Simulation summary

When the (001) face of tetragonal tungsten silicide (terminated by Si over W) is calculated with DFT (r2SCAN), the perpendicular relaxation of the outermost silicon atoms away from the slab's central plane is -0.07 Å.
When the (011) face of TiFeSi (space group Amm2) (terminated by Ti over Si) is calculated with DFT (r2SCAN), the perpendicular relaxation of the outermost titanium atoms away from the slab's central plane is -0.11 Å.
When the (111) surface of spinel Sn3N4 (space group Fd-3m) (ending in half a plane of Sn over Sn and 3 N) is calculated with DFT (r2SCAN), the perpendicular relaxation of the outermost tin atoms away from the slab's central plane is 0.21 Å.
We ran DFT (r2SCAN) on the (101) surface of SmZn2Al2 (space group I4/mmm) (ending in half a plane of Sm over Al) and found that its perpendicular relaxation of the outermost samarium atoms away from the slab's central plane is -0.24 Å.
When the (010) face of MgNi2O3(O2) (space group Cmcm) (terminated by MgO2 over O) is calculated with DFT (r2SCAN), the perpendicular relaxation of the outermost magnesium atoms away from the slab's central plane is -0.34 Å and the perpendicular relaxation of the outermost oxygen atoms away from the slab's central plane is -0.02 Å.
We ran DFT (r2SCAN) on the (100) face of half-Heusler TaCoSn (terminated by half a layer of Co over TaSn) and found that its perpendicular relaxation of the outermost cobalt atoms away from the slab's central plane is -0.09 Å.
When the (103) face of La2Y2Sn2O (space group I4/mmm) (terminated by half a layer of Y over La) is calculated with DFT (r2SCAN), the perpendicular relaxation of the outermost yttrium atoms away from the slab's central plane is -0.15 Å.
We ran DFT (r2SCAN) on the (110) face of orthorhombic lanthanum dititanate (space group Cmc21) (terminated by O over Ti and O) and found that its perpendicular relaxation of the outermost oxygen atoms away from the slab's central plane is 0.09 Å.